* RuAl (Pm-3m), Y migration by the vacancy mechanism, on Al's site, paired with a vacancy of Al: DFT-r2SCAN (remark: not checked against measurements; a structure wasn't relaxed in its final electronic state; the vacancy wasn't relaxed in its final electronic state; in the lowest pair an atom of Ru has filled the Al vacancy and left its own site empty) E_b(solute–vacancy), with E_b > 0 for attraction 0.56 eV
* wurtzite aluminium nitride, Ge-for-Al substitution paired with an Al-site vacancy (Ge_Al–V_Al), charge -1, spin 1/2, about Cs symmetry, nucleus: Al with 4 N at 1.87 to 1.93 Å, 1.87 Å from the atom with the most spin, mean of 2 alike: PBEsol on HSE06 geometries (remark: the isotropic part lacks core polarization) isotropic hyperfine parameter a for ²⁷Al -20.5 MHz, b(²⁷Al) = (A_∥ − A_iso)/2 0.72 MHz
* reaction Si2H6* → 2 SiH3* on Si-terminated CoSi2(111) precovered with 2.7 (Cp) per nm², cell cross-section 1.49 nm^2: harmonic transition-state theory on rev-vdW-DF2 (remark: this method missed its lab check on clean surfaces' barriers; the barrier may be far too high, as the path may not begin at the reactant's lowest pose; the layer rearranges into a higher form than its reference, and a lower one may exist; the search may have missed a lower arrangement of the layer) log10 k_fwd (s⁻¹) at 200 °C -6.0, log10 k_fwd (s⁻¹) at 300 °C -3.0, log10 k_fwd (s⁻¹) at 400 °C -0.9, log10 of the reverse reaction rate per site in s⁻¹ at unit coverages and 300 °C -7.9, log₁₀ of the reaction probability per gas-surface collision at 300 °C, without blocking by the layer -15.2
* defect complex V_In + 3 H near the heterointerface of an amorphous HfO2 film on amorphous In2O3, 3.0 Å deep in a-In2O3, measured from interface 1: DFT-r2SCAN (remark: one site in one model; includes a wider rearrangement of the stack; not checked against measurements) binding energy of 3 H atoms relative to separate interstitials 4.9 Å into amorphous In2O3 (positive if bound), Fermi level in the middle of the amorphous In2O3 band gap -0.45 eV, dissociation energy into 3 separate interstitial H atoms 4.9 Å into amorphous In2O3 (positive if bound), Fermi level at the conduction band minimum of amorphous In2O3 0.90 eV
* reactant-side complex (gas-phase ligand exchange, YCl3 + SiH3N(CH3)2 → Y(N(CH3)2)Cl2 + SiH3Cl), 2S+1 = 1: r²SCAN-D4//ωB97X-D3(BJ) (remark: not checked against measurements) ΔH_298 with respect to the isolated reactants -137.5 kJ mol⁻¹
* boron monoarsenide (BAs) (F-43m), (111)[1-10] shear loading, all other σ_ij = 0: DFT-r2SCAN Cauchy shear stress at 1.4% shear strain 1.72 GPa, Cauchy shear stress at 3.5% shear strain 4.27 GPa, Cauchy shear stress at 7% shear strain 8.41 GPa, Cauchy shear stress at 10.5% shear strain 12.3 GPa, Cauchy shear stress at 14% shear strain 15.6 GPa, Cauchy shear stress at 17.5% shear strain 18.1 GPa
* Mo at the coherent Ir(111)/Ru(0001) interface, 1 solute per 0.77 nm², 1:1 surface unit cell match, twist angle 0°, Ru strain 0.5% and 0.5%: RPBE (remark: not checked against measurements; an idealized interface, with no sites tried inside the Ru) minimum segregation energy over all sites, relative to a substitutional site in bulk Ir (negative if bound) 0.16 eV
* Mo3Si (Pm-3n), Br migration by the interstitial mechanism, under 1 bar each of HBr and H2, as if the solution stayed dilute and no compound formed: r²SCAN+rVV10 + harmonic transition-state theory on rescaled r²SCAN geometries and vibrations (remark: not checked against measurements; the small cell strains the interstitial, raising its energy; the small cell strains the saddle, raising its energy) log₁₀[Φ/(atoms m⁻¹ s⁻¹)] at 100 °C -127.5, log₁₀[Φ/(atoms m⁻¹ s⁻¹)] at 400 °C -63.3, log₁₀[Φ/(atoms m⁻¹ s⁻¹)] at 800 °C -33.5